Compound; Space group; Method; Volume [Å³ per atom]
La₆BiSe₃S₂; C2/m; r2SCAN+rVV10; 28.5